Calculated properties

| Formula | Symmetry | Case | Functional | Remark | Result |
|---|---|---|---|---|---|
| AgAsGeO5 | C2/c | neutral arsenic-on-germanium antisite (As_Ge), 32-atom cell, from the pure elements | HSE06 | doubtful: it includes the strain energy of another functional's geometry | defect formation enthalpy ΔH_f 3.1 eV |
| AsLa4Te3 | R-3m | (10-10) surface plane, 5.1 Å film | PBEsol | - | γ_surf 0.8 J m-2 |
| L12 PtNi3 | Pm-3m | Rh substituting for Pt, 1 in 8 | PBEsol | - | DOS near E_F (about ±0.4 eV) 1.514 states/eV per atom; spin polarisation in the vicinity of the Fermi level -47.86 %; maximum site-projected spin moment 0.772 μ_B |
| Ge7C | Pmm2 | - | AM05 | - | formation energy per atom 0.3 eV/atom |
| CoPt3 | Pmmm | - | PBEsol | - | formation energy per atom 0.0 eV/atom |
| AsGeLa2Ni2 | P-6m2 | neutral germanium-on-arsenic antisite (Ge_As), 24-atom cell | r²SCAN+SOC | - | DOS near E_F (about ±0.4 eV) 0.730 states/eV per atom |
| Al3As5Ga6Sb3Te | P31m | middle pair | LDA | doubtful: it includes the strain energy of another functional's geometry | energy change ΔE on forming the pair from isolated defects -0.020 eV |
| Cu4Pt3 | R3m | (11-20) surface plane, 4.0 Å film | r²SCAN | - | electron work function 4.9 eV |
| Cl6PbRbSb | P312 | neutral lead-on-chlorine antisite (Pb_Cl), 27-atom cell | HSE06 | - | calculated energy separation between the highest filled and lowest empty states 1.573 eV; cell spin magnetic moment 1 μ_B; maximum site-projected spin moment 0.491 μ_B |
| Co2Ir3Mo | P-1 | - | PBEsol | - | net magnetization 0.3 μB per atom |
| H4INaO2 | P-1 | substitutional selenium impurity at the iodine site (Se_I), 1 in 6 | PET-OMat-S (machine-learned potential) | - | substitution energy E_sub 2.0 eV |
| InSiTe3 | P-31m | Ru substituting for In, 1 in 6 | r²SCAN+rVV10 | doubtful | cell spin magnetic moment 0.500 μ_B; maximum site-projected spin moment 0.233 μ_B |
| ordered Rb2S0.5Se0.5 | P4/mmm | (101) surface plane, 13.5 Å film | HISS | - | calculated E_gap 2.8 eV |
| CoCuNiSi | F-43m | substitutional manganese impurity at the cobalt site (Mn_Co), 1 in 8 | PBEsol | - | substitution energy E_sub 0.4 eV |
| Cs2HPbSb | P21/m | - | HISS | - | calculated E_gap 0.9 eV |
| MnPd3Zn4 | P4/mmm | - | r²SCAN | - | mean atomic volume 14 Å³ per atom |
| La3FeGa3Ge2 | P-62m | - | HSE03 | - | DOS near E_F (about ±0.2 eV) 0.343 states/eV per atom |
| Co3FeY2 | P63/mmc | (10-10) surface plane, 8.8 Å film | HSE06 | doubtful: the cells may be in different spin or electronic states, so their differences needn't come from the stated change | DOS near E_F (about ±0.2 eV) 0.372 states/eV per atom; spin polarisation in the vicinity of the Fermi level 15.68 %; maximum site-projected spin moment 3.046 μ_B |
| Al3Cu4W | P4/mmm | (110) surface plane, 5.8 Å film | PET-OMat-S (machine-learned potential) | - | γ_surf 1.5 J m-2 |
| Cr2Mo3N8W3 | P3m1 | - | TASK | - | DOS near E_F (about ±0.4 eV) 0.480 states/eV per atom |
| Ag2BaGeS4 | I222 | (001) surface plane, 11.9 Å film | HSE12 | - | electron affinity χ 3.2 eV |
| Cl5Cs2Ni | I4mm | (100) surface plane, 10.8 Å film | HSE06 | - | electron affinity χ 5.7 eV |
| Cd3S3TeZn | Cm | (010) surface plane, 8.3 Å film | PBEsol | - | ionization potential (IP) 5.8 eV |
| Lu4O4S3 | Amm2 | - | r²SCAN | - | mass density 8.109 g/cc; average nearest-neighbor distance ⟨d_NN⟩ 2.240 Å; length of lattice vector a 8.069 Å; b-axis lattice constant 3.687 Å; c 11.84 Å; average nearest-neighbor distance around Lu (CN = 4) 2.209 Å |